Simulation summary

According to LDA, P substituting for Te (next to 1 Cd and 3 Hg) in Cd3HgS2Te2 (space group R3m) (1 in 8) (remark: doubtful: it includes the strain energy of another functional's geometry) has a substitutional energy of 0.72 eV.
At the HISS level, a neutral Cu-on-Ru antisite in Sc4RuCu2Zn (space group R-3m) (32-atom cell) shows a DOS near E_F (about ±0.4 eV) of 0.481 states/eV per atom.
At the r²SCAN level, Zn3Pd8 (space group C2/m) shows an average distance from Pd to its 12 nearest neighbors of 2.743 angstrom.
At the r2SCAN+D3(BJ)-ATM level, the point defect Ca(Sn)^× in SnZnCa2 (space group P4/mmm) (32-atom host supercell) shows a DOS near E_F (about ±0.4 eV) of 0.404 states/eV per atom.
According to r²SCAN, the point defect Zn(Ir) in AlIrFeMn (space group R3m) (substituted fraction x = 1/8) (remark: doubtful: the run may have ended in a false, metastable or unconverged electronic or spin state) has a near-E_F spin polarization of -25.79 % and a total spin magnetic moment of the cell of 17.33 Bohr magnetons.
At the r²SCAN level, the point defect Rh(In) in wurtzite InN (substituted fraction x = 1/18) shows a substitutional energy of 3.59 eV.
At the HSE06 level, the point defect Au(Zn) (next to 8 Mg and 4 Zn) in Zn3Mg5 (space group C2/m) (substituted fraction x = 1/12) shows a substitutional energy of -1.26 eV.
At the HSE06 level, the point defect Cl(As) in WZ GaAs (substituted fraction x = 1/24) (remark: doubtful: it includes the strain energy of another functional's geometry) shows a substitutional energy of 2.44 eV.